Computed values

ordered In0.5Ga0.5Se (P-6m2)
functional: LDA
theoretical E_g: 0.43 eV

ordered MgS0.5Se0.5 (Ima2)
functional: HSE06
theoretical E_g: 3.67 eV

CdSiN2 (R3m), on the lattice of ZnSiN2
functional: PBEsol
theoretical E_g: 0.20 eV

HfZrCl8 (P2)
functional: PBE+D3(BJ)
theoretical E_g: 3.61 eV

LiLuO2 (R-3m)
functional: PBE
theoretical E_g: 4.20 eV

grattarolaite (Fe3PO7) (R3m)
functional: HSE06
remark: not the ground state
theoretical E_g: 3.24 eV

Sr2SnGeF8 (P4mm), on the lattice of Ba2SnGeF8
functional: vdW-DF-C09
theoretical E_g: 3.97 eV

Ge2N2O (Cmc2_1), +1% biaxial strain in the (001) plane
functional: PBEsol
theoretical E_g: 2.69 eV

CuAlTe2 (P3m1), +0.5% biaxial strain in the (0001) plane
functional: PBE
theoretical E_g: 0.00 eV
experimental value: unstrained CuAlTe2 (I-42d): band gap 2.06 eV (approximate)

ordered W0.5Mo0.5S2, atomically thin sheet, +0.75% uniaxial strain in its plane, at right angles to a shortest lattice vector
functional: GLLB-SC
theoretical E_g: 2.43 eV

Rb2HfCl6 (Fm-3m), on the lattice of Cs2HfCl6
functional: HSE06@PBE
theoretical E_g: 5.80 eV

ordered Cd0.75Zn0.25Se (P2_1)
functional: HSE06@PBE
theoretical E_g: 1.54 eV